RPBE//r²SCAN+rVV10 run on (101)-oriented alpha-cristobalite SiO2 with a silanol number of 4.9 OH/nm2 (all single silanols), reaction O-Sn(NMe2)3* + H2S → O-Sn(NMe2)2(SH)* + HNMe2 (co-reactant's ligand exchange; following O-H* + Sn(NMe2)4 → O-Sn(NMe2)3* + HNMe2; the grafted Sn is bonded to one O of the surface), 1.63 nm² cell (remark: r2SCAN+rVV10 missed its lab check on barriers) finished: activation barrier, largest rise from a minimum to a saddle = 0.30 eV, ΔE‡ relative to separated reactants = 0.21 eV, reverse activation barrier, highest minimum-to-saddle-point rise = 0.20 eV, overall barrier Eb (biggest climb from any state to a downstream state, up to and including desorption) = 0.35 eV